First-principles data

MS-PBEl predicts that a neutral Pt vacancy (next to 4 Mg and 5 Sc) in MgSc3Pt2 (Pmc21) (24-atom cell) has a density of electronic states g(E) within roughly 0.4 eV on either side of the Fermi level of 0.868 states/eV per atom.
hybrid DFT (HSE06) predicts that a Lu atom occupying a Rh lattice site in Ti2Rh (No. 139) (1 in 9) has a density of electronic states g(E) within roughly 0.4 eV on either side of the Fermi level of 0.557 states/eV per atom.
hybrid DFT (HSE06) predicts that a Te atom occupying a P lattice site in BaIr8P4 (No. 2) (1 in 8) has a density of electronic states g(E) within roughly 0.4 eV on either side of the Fermi level of 0.289 states/eV per atom.
rev-vdW-DF2 predicts that TiHf2NbTe8 (No. 1) has a density of electronic states g(E) within roughly 0.4 eV on either side of the Fermi level of 0.507 states/eV per atom.
hybrid DFT (HSE06) predicts that a neutral H interstitial in VNbO4 (Pmma) (24-atom cell) (remark: doubtful: the result may owe much to the strain of another method's geometry) has a density of electronic states g(E) within roughly 0.4 eV on either side of the Fermi level of 0.117 states/eV per atom, a spin polarization near EF of 44.82 %, a net μ_spin per cell of 6.447 Bohr magnetons and a largest single-site spin moment (m_max) of 1.339 Bohr magnetons.
AM05 gives a neutral Ba vacancy in trigonal barium disilicide (No. 164) (27-atom cell) a density of electronic states g(E) within roughly 0.4 eV on either side of the Fermi level of 0.393 states/eV per atom.
DFT-PBEsol predicts that a Ga atom occupying a Ge lattice site (next to 4 Ir and 5 Ni) in IrNi3Ge2 (No. 26) (1 in 8) has a density of electronic states g(E) within roughly 0.4 eV on either side of the Fermi level of 0.489 states/eV per atom.
DFT (r2SCAN) gives an I atom occupying a Se lattice site (4-fold site) in copper(II) selenide (No. 63) (1 in 18) a density of electronic states g(E) within roughly 0.4 eV on either side of the Fermi level of 0.374 states/eV per atom.
DFT-PBEsol predicts that neutral vanadium on the Si site in V6AuSi (No. 200) (32-atom cell) has a density of electronic states g(E) within roughly 0.4 eV on either side of the Fermi level of 1.217 states/eV per atom, a net μ_spin per cell of 0.000 Bohr magnetons and a largest single-site spin moment (m_max) of 0.000 Bohr magnetons.
WC predicts that a neutral Ba interstitial in Ba2PdAu6Si (No. 166) (30-atom cell) has a density of electronic states g(E) within roughly 0.4 eV on either side of the Fermi level of 0.396 states/eV per atom.
DFT (r2SCAN) predicts that a Sn atom occupying a Sb lattice site (site 5 of 5) in Ga8As3Sb5 (No. 1) (1 in 10) has a density of electronic states g(E) within roughly 0.4 eV on either side of the Fermi level of 0.117 states/eV per atom.
DFT (r2SCAN) gives a neutral Cu vacancy (site 3 of 3) in Ca2Cu4AlGe3 (No. 115) (30-atom cell) a density of electronic states g(E) within roughly 0.4 eV on either side of the Fermi level of 0.391 states/eV per atom.
DFT (r2SCAN) predicts that Ba3Hf2BiO9 (No. 147) (remark: doubtful: the average over energy may be far from the value at the Fermi level itself, and can even change the other way) has a density of electronic states g(E) within roughly 0.4 eV on either side of the Fermi level of 0.180 states/eV per atom.
DFT-PBEsol gives OsRuRh8 (No. 10) a density of electronic states g(E) within roughly 0.4 eV on either side of the Fermi level of 1.176 states/eV per atom, a VRH shear modulus G of 187.4 GPa, a polycrystalline Young's modulus (Hill) of 468.6 GPa, an ω_max(Γ) of the simulation cell of 243.2 cm-1, a RuRh4–OsRh4 mixing energy (R-3m endmembers as reference) of -2.075 meV/atom and a polycrystalline Poisson's ratio ν (Hill average) of 0.250.
HSE12 predicts that a Nb atom occupying a Co lattice site in L12 VCo3 (4.17% Nb) has a density of electronic states g(E) within roughly 0.4 eV on either side of the Fermi level of 0.246 states/eV per atom.
DFT (r2SCAN) predicts that TaNbN (No. 8) has a density of electronic states g(E) within roughly 0.4 eV on either side of the Fermi level of 0.372 states/eV per atom.